First-principles data

At the r²SCAN + one-dimensional multiphonon theory with HSE06 coupling level, H in an interstitial position (H_i) in beta-silicon nitride in P6_3/m, no. 176 (N↑ − N↓ equivalent to 1 μB at q = 0 and 0 μB at q = -1, higher-lying local minimum at q = 0) (remark: one charge is never the lowest (negative U); such values missed their lab check badly, and real capture can be far faster) shows an electron-capture cross section of the 0 charge state at 300 K, direct multiphonon process of 1.4e-19 cm².

According to HSE06-D3(BJ)//r²SCAN+rVV10, the etch step *AlF + *N + HF(g) + HF(g) → *AlF-F + *N-H + HF(g) (HF splitting its H-F bond over AlF and N, with a second HF as the proton's relay) on AlN(10-10) with each surface Al terminated by one F and each surface N by one H (computational cell spanning 0.93 nm² in the surface plane) (remark: not checked against measurements) has an energy change on co-adsorbing the two unreacted molecules (negative means bound) of -0.97 eV, a relative energy of the separated products (separated reactants = 0) of 0.22 eV, a reaction energy from separated reactants to adsorbed products of -0.22 eV and an E_des of the gaseous product of 0.44 eV.

According to transition-state theory on rev-vdW-DF2//r²SCAN+rVV10, tricarbonyl(trimethylenemethane)ruthenium adsorbed on OH-terminated amorphous InGaZnO4 (6.9 OH nm⁻²) (1.16 nm² slab cell, gas phase at 10 Pa) (remark: not checked against measurements; one patch of a glass that a learned potential made; the slab has a lower form) has a log10 θeq of the intact molecule at 250 °C, neglecting reactions of -7.2.

According to DFT (LDA), a perovskite superlattice with SrTiO3 and SrZrO3 layered parallel to the (111) plane (single P-1 domain at 0 K, 3 then 1 cation planes repeated, cell clamped at its stress-free dimensions, pseudocubic axes c ≥ b ≥ a) (remark: the same calculation in r2SCAN+rVV10 missed its lab check; omits the quantum motion that keeps real SrTiO3 non-polar) has a relative permittivity perpendicular to the layers, evaluated between ±1 MV/cm of 106, an out-of-plane ΔP at E = 1 MV/cm of 9.33 μC cm⁻² and a stored energy density U at 1 MV/cm along the stacking direction of 4.59 J/cm³.